Simulation summary

crystal & symmetry & case & theory & remark & result \\
\hline
bare a-HfO2 slab & - & reaction Hf(hfac)* + Hhfac(g) → Hf(hfac)2* + H* (on O) at a top Hf atom (originally bonded to 5 O), in-plane supercell area: 1.19 nm2 & rev-vdW-DF2//r2SCAN+rVV10 & not checked against measurements; a state may be metastable; crowded by its periodic images; one patch of a glass that a learned potential made & ΔE_uptake of the ligand -0.92 eV \\
Ti(N(CH3)2)4* dissociation to Ti(N(CH3)2)3* + N(CH3)2* on the Al termination of Al3Ti(110) & - & - & RPBE//rev-vdW-DF2 & the barrier may be too low, as DFT didn't follow the whole path; the reactant is unbound in this method, so this means little & energy barrier for the surface reaction from the adsorbed initial state 0.32 eV \\
single Zn-for-Al substitution in the terminating Al plane of Al3Ta(110) & - & - & rev-vdW-DF2 & this method missed its lab check on pure metals & substitutional energy of Zn at the Al site (μ_Zn and μ_Al from the pure solids) 0.17 eV; seg. energy (ref. like site at depth 5.3 Å, negative favors this site) -0.24 eV \\
GaN (gallium(III) nitride) & P6_3mc & growth-type intrinsic stacking fault (I1) on (0001), 3% tensile strain normal to the plane, including the work done against the constant normal stress & DFT-r2SCAN & not checked against measurements & planar fault energy 21.0 mJ/m² \\